Calculated properties

formula, case, method, remark, segregation energy from a substitutional site in bulk Mo (negative if bound) (most stable site) [eV]
Pt at the Σ17 (530)[001] symmetrical tilt grain boundary in body-centred cubic Mo, one solute atom per 0.87 nm², RPBE, the same calculation in r2SCAN missed its lab check, -1.27